Computed values

Q: What does PBEsol+DMFT give for Fe substituting for Ru in TaRuPd2 in P4/mmm (1 in 8)?
A: The largest lasting moment of a d shell in the paramagnet is 2.188 μB and the largest instantaneous moment of a d shell is 2.489 μB.

Q: What does OFR2 give for CrRuIrGa in #216 (remark: not the ground state)?
A: The density of states within about 0.2 eV of the Fermi level is 0.130 states/eV per atom, the spin polarisation near the Fermi level is 69.85 % and the largest spin moment on one atom is 2.136 μB.

Q: What does r²SCAN+rVV10 give for a sheet of Co3NiO8 in #166 (2-layer stack)?
A: The mean distance to the nearest neighbour is 1.850 Å, the height between the outermost atoms is 6.245 Å and the mean spacing of the layers is 4.369 Å.

Task: estimate the PBEsol result for Rb2Hg3Sn2S8 in #2.
Answer: transverse speed of sound in a polycrystal 1.214 km/s and elastic Debye temperature 133.1 K

Q: What does HISS give for CsBr3 in #62?
A: The calculated band gap is 4.03 eV.

Task: estimate the OFR2 result for V5W2Cr in #139.
Answer: density of states within about 0.4 eV of the Fermi level 1.153 states/eV per atom

Task: estimate the r2SCAN result for the (110) surface of Rh4Ni in I4/m (12.5 Å film).
Answer: work function 4.71 eV

Task: estimate the HSE06 result for K3Na3Pt3SbTe5 in #8 (near configuration).
Answer: lattice constant a 12.33 Å, lattice constant b 12.11 Å, lattice constant c 12.39 Å and shortest distance between the two Sb atoms 2.911 Å

Task: estimate the r2SCAN result for a Sn substitutional on Sb (Sn_Sb) (next to 3 Al and 1 Ga) in Ga3Al5As6Sb2 in #8 (on 1 of 6 sublattice sites) (remark: doubtful: the moment doesn't fit the electron count, so bands are partly filled on this k-mesh).
Answer: net spin moment of the cell 0.555 μB and largest spin moment on one atom 0.072 μB

Q: What does r2SCAN give for a (010) film of HfCo6Zn5 (t_film ≈ 12 Å, surface ∥ parent {110}_cubic) (remark: doubtful: a missing or small moment may come from starting with too little spin, or none)?
A: The density of states within about 0.2 eV of the Fermi level is 0.873 states/eV per atom.

Task: estimate the PBEsol result for MgCd3SSe3 in Cm.
Answer: energy of formation -0.75 eV per atom

Q: What does BEEF-vdW give for a Ta5W(010) slab in #65 (13.9 Å slab)?
A: The density of states within about 0.2 eV of the Fermi level is 1.243 states/eV per atom.

Q: What does HSE06 give for the (100) surface of K2NaSbO4 in I-4 (6.1 Å film)?
A: The ionization potential is 6.95 eV.

Q: What does PBEsol+DMFT give for a Mn substitutional on Pt (Mn_Pt) (site 2 of 2) in CoPt3Ni4 in #123 (16.7% Mn substitution)?
A: The largest lasting moment of a d shell in the paramagnet is 3.834 μB and the largest instantaneous moment of a d shell is 3.953 μB.

Task: estimate the PBEsol result for a H substitutional on F (H_F) in a sheet of UO2F2 (on 1 of 14 sublattice sites).
Answer: substitution energy 4.29 eV

Task: estimate the MS-PBEl result for a Ta substitutional on Ni (Ta_Ni) in β-NiAl (on 1 of 16 sublattice sites) (remark: doubtful: it includes the strain energy of another functional's geometry).
Answer: substitution energy 2.93 eV

Task: estimate the r2SCAN result for CoNi3In12 in #38.
Answer: mean distance from Ni to its 9 nearest neighbours 2.703 Å

Task: estimate the LDA result for Pb6Te3Se2S in Pmm2.
Answer: volume 29.2 Å³ per atom

Q: What does MS1 give for a neutral Bi vacancy (10-fold site) in YRh2Bi2 in Pmmn (30-atom cell)?
A: The density of states within about 0.4 eV of the Fermi level is 0.567 states/eV per atom.

Task: estimate the LDA result for a Ge substitutional on Si (Ge_Si) in UNi2Si2 in #69 (on 1 of 12 sublattice sites) (remark: doubtful: it includes the strain energy of another functional's geometry).
Answer: substitution energy 0.53 eV

Q: What does r²SCAN+rVV10 give for CoNi2Zn in R-3m?
A: The net moment is 0.74 μB per atom.

Task: estimate the PBEsol result for a MgCdZnSe3(10-10) slab in #186 (10.8 Å slab).
Answer: electron affinity 4.15 eV

Task: estimate the r²SCAN+rVV10 result for Tl substituting for Sn in α-SnO in P4/nmm (12.5% Tl).
Answer: density of states within about 0.4 eV of the Fermi level 0.101 states/eV per atom

Task: estimate the r²SCAN+D3(BJ) result for a Bi substitutional on Te (Bi_Te) (site 2 of 2) in InGa2TeSe2 in #156 (on 1 of 8 sublattice sites) (remark: doubtful: the moment doesn't fit the electron count, so bands are partly filled on this k-mesh).
Answer: net spin moment of the cell 0.556 μB and largest spin moment on one atom 0.150 μB